First-principles data

When the reaction [C9H21NO3Si]H* + Ru(EtCp)2 → [C9H21NO3Si]Ru(EtCp)* + EtCpH (Ru(EtCp)2 = bis(ethylcyclopentadienyl)ruthenium) at a full inhibitor layer of (3-aminopropyl)triethoxysilane (bound by APTES → SiC9H22NO3* + H*; 1.7 per nm²) on amorphous Si3N4 with 4.3 NH2 and 4.3 NH per nm² (1.16 nm² cell, gas at 10 Pa) is calculated with transition-state theory on ωB97M-V//r2SCAN+rVV10 (remark: not checked against measurements; a spectator ligand has slipped on or left its metal; an unconfirmed saddle; its edge-sharing tetrahedra may be unusually reactive; one patch of a glass that a learned potential made; the reference layer relaxed to a lower form; the slab has a lower form; with estimated vibrations), the lg(k/s⁻¹) for the reaction starting from the adsorbed state, 250 °C is -27.5.

We ran rev-vdW-DF2//r2SCAN+rVV10 on the reaction Ru(tmm)(CO)3 → C7H5O3Ru* + H* (by C-H scission, and then H2O leaves to the gas; Ru(tmm)(CO)3 = tricarbonyl(trimethylenemethane)ruthenium) at a full inhibitor layer of aniline (bound by aniline + OH* → C6H6N* + H2O; 3.6 per nm²) on wurtzite-structure (B4) CoO(0001) with 5.7 bridging OH per nm², standing in for the native oxide of cobalt (1.40 nm² cell) (remark: not checked against measurements; other bonds change too; this method nearly closes the oxide's gap) and found that its reaction energy from the separated reactants to the adsorbed products is 0.85 eV.